{"compound": "Nb2Fe3Co", "space_group": "P63/mmc", "system": "external pressure of 8 GPa", "method": "PBEsol", "volume [Å³ per atom]": 12}
{"compound": "Sr2NiO2Br2", "space_group": "I4/mmm", "system": "spins antiparallel between neighbouring (001) planes", "method": "rev-vdW-DF2", "volume [Å³ per atom]": 20}
{"compound": "Zr2CdAl", "space_group": "P4/mmm", "method": "SevenNet-l3i5 (machine-learned potential)", "volume [Å³ per atom]": 21}
{"compound": "Cs2MoBr5I", "space_group": "I4mm", "method": "r2SCAN", "largest spin moment on one atom [μB]": 1.732, "density of states within about 0.2 eV of the Fermi level [states/eV per atom]": 0.324, "spin polarisation near the Fermi level [%]": 99.99}